First-principles data

With PBEsol, we obtain for monoclinic Mo4Ru5Ag [C2/m, monoclinic] (remark: without LO-TO splitting) a highest Γ-point phonon frequency of 240 cm^-1.
With PET-OMAD-S+D3(BJ) (machine-learned potential), we obtain for monoclinic HfZrPtS3Se3 [Cm, monoclinic] (remark: without LO-TO splitting) a highest Γ-point phonon frequency of 391 cm^-1.
With r2SCAN, we obtain for tetragonal Ag5SnSb [P4/mmm, tetragonal] a ΔEf of 0.1 eV atom⁻¹.
With r2SCAN-L, we obtain for hexagonal Mo2Ru3Ni3 [P-6m2, hexagonal] (remark: doubtful: it includes the strain energy of another functional's geometry) a ΔEf of 0.0 eV atom⁻¹.